Al2CuRu3 [P-3m1], (10-10)-oriented surface, 14.5 Å film by r²SCAN -> specific surface energy 2.37 J/m²
Pt2B [Pnnm], (010)-oriented surface, 13.9 Å film by PET-OMat-S (machine-learned potential) -> specific surface energy 1.75 J/m²
SnPdScLi [F-43m], (110)-oriented surface, 4.6 Å film by HISS+SOC (remark: doubtful: it includes the strain energy of another functional's geometry) -> specific surface energy 1.14 J/m²
Bi2GaIn6 [C2/m], (100)-oriented surface, 9.2 Å film by HSE (remark: doubtful: it includes the strain energy of another functional's geometry) -> specific surface energy 0.31 J/m²
Ti2TaZn6 [P6/mmm], (10-10) surface, 12.6 Å film by GGA-PBEsol -> specific surface energy 1.80 J/m²
calcium zirconium trioxide [R3c], (11-20)-oriented surface, 5.6 Å film by rigid-ion Morse (force field) -> specific surface energy 1.81 J/m²
A15 elemental iron, (001)-oriented surface, 11.6 Å film by HSE (remark: doubtful: it includes the strain energy of another functional's geometry) -> specific surface energy 2.01 J/m²; vs observed: Fe (phase not stated): mean surface energy = 2.1 J/m² (generally measured just below melting point)
CuAg3Co2 [P3m1], (11-20)-oriented surface, 4.0 Å film by EAM (force field) -> specific surface energy 1.37 J/m²